crystal	functional	result
NiS (11-20) deposited on GdVO4 (110)	r2SCAN+rVV10	shortest nearest-neighbour distance across the interface 2.09 Å; interface dipole barrier 0.13 eV
NbAs (001) deposited on Al5C3N (0001)	r2SCAN+rVV10	shortest nearest-neighbour distance across the interface 2.92 Å; interface dipole barrier 0.28 eV
Bi (01-12) deposited on SiO2 (101) [I-42d]	r2SCAN+rVV10	shortest nearest-neighbour distance across the interface 3.50 Å; interface dipole barrier 0.06 eV
monoclinic MoTe2 (001) deposited on Ga2S3 (010)	r2SCAN+rVV10	shortest nearest-neighbour distance across the interface 3.47 Å; interface dipole barrier -0.17 eV
InP (100) deposited on FeSe2 (101)	r2SCAN+rVV10	shortest nearest-neighbour distance across the interface 2.46 Å
AlPO4 (10-10) deposited on trigonal GeO2 (10-10)	r2SCAN+rVV10	shortest nearest-neighbour distance across the interface 1.71 Å
PdF4 (100) deposited on trigonal SiO2 (10-10)	r2SCAN+rVV10	shortest nearest-neighbour distance across the interface 1.60 Å
tetragonal BaTiO3 (210) deposited on As2Se3 (010)	r2SCAN+rVV10	shortest nearest-neighbour distance across the interface 1.76 Å